{"formula": "W4S3Se4Te", "sg": "#8", "case": "+1.6% axial strain along [010] at fixed cross-section", "xc": "PET-OMAD-S+D3(BJ) (machine-learned potential)", "E_strain [meV atom⁻¹]": 3.053, "uniaxial stress σ (positive in tension) [GPa]": 3.288}
{"formula": "AlInSc2N4", "sg": "#166", "case": "(0001) in-plane biaxial strain of -1.2%", "xc": "PBEsol", "E_strain [meV atom⁻¹]": 5.106, "avg. in-plane stress (+ = tension) [GPa]": -6.176}